r2SCAN+rVV10 predicts that a surface Mo atom (bonded to 10 Mo, and to O and C of the adsorbate; level with the adsorbate-free surface's top heavy atom; one of 4 alike) beside the adsorbed product of the step Ru(dmbd)(CO)3 → Ru(dmbd)(CO)2* + CO* (dmbd = 2,3-dimethylbutadiene) on clean Mo(110) surface (adsorbed at a surface density of 0.89 × 10¹⁴ per cm²) (remark: the product may have lower forms) has a Mo-Mo bond length (min) of 2.67 Å, a longest Mo-Mo bond distance of 3.15 Å, a Mo–O bond length to the adsorbate of 2.18 Å and a Mo–C bond length to the adsorbate of 2.20 Å.